With DFT (r2SCAN), we obtain for the Zr-Ag-Zn compound ZrAgZn [P-6m2, hexagonal] a bulk modulus of 110 GPa.
With DFT (r2SCAN), we obtain for gold indium sulfide (AuInS2) [R-3m, rhombohedral] a bulk modulus of 69 GPa.
Calculations on the V-Mo-Al compound V2Mo8Al [C2/m, monoclinic] with DFT (r2SCAN) yield a bulk modulus of 239 GPa.
Calculations on SrCa2In2Ge [Cmcm] with DFT (r2SCAN) yield a bulk modulus of 37 GPa.
Calculations on TiNiRuAl [F-43m] with DFT (r2SCAN) yield a bulk modulus of 197 GPa.
Calculations on the Sc-Pd-Au compound ScPd4Au3 [I4/mmm, tetragonal] with DFT (r2SCAN) yield a bulk modulus of 160 GPa.
Calculations on the Ba-Zn-Al compound Ba5ZnAl5 [P-6m2, hexagonal] with DFT (r2SCAN) yield a bulk modulus of 27 GPa.
With DFT (r2SCAN), we obtain for yttrium copper fluoride (YCuF6) [R-3, rhombohedral] a bulk modulus of 21 GPa.